Computed values

Ti2NbVO8 (space group Immm), (010)-plane biaxial strain: -2.4% | GGA-PBE | magnetization M 0.2 μ_B/atom
InGa5P3As3 (space group Pm) | GGA-PBE | calculated Eg (direct) 0.670 eV